Simulation summary

r²SCAN+rVV10 gives the reaction C2H5S2* → C2H4S + S* + H* at a full inhibitor layer of 1,2-ethanedithiol (bound by ethanedithiol + OH* → C2H5S2* + H2O; 3.3 per nm²) on amorphous HfO2 surface with an OH density of 6.7 nm⁻² (surface cell area 1.19 nm²) (remark: one patch of a glass that a learned potential made) a H-O distance at the transition state (a bond that the reaction forms) of 1.09 Å, a S-C distance at the transition state (a bond that the reaction breaks) of 2.26 Å, a C-H distance at the transition state (a bond that the reaction breaks) of 1.62 Å and a lower bound on the transition state's imaginary frequency of 541 cm-1.